compound & system & method & remark & highest stable charge [e] & lowest stable charge [e] \\
\hline
3C-SiC & point defect K$_{\mathrm{i}}$ & HSE06 & a lower state may be missing; this method missed its lab check & 1 & 0.00 \\